Ba2Sc2Ag2S4TeSe [Amm2] by r2SCAN meta-GGA (remark: doubtful: the cell and its end members may not have kept one structure) → energy of mixing from BaScAgS2Se and BaScAgS2Te in the Cmcm structure 7.065 meV/atom